Formula & Symmetry & Theory & Remark & Energy of formation [eV/atom] \\
\hline
N3 Y2 Zr2 & C2/m & OFR2 & doubtful: it includes the strain energy of another functional's geometry & -1.72 \\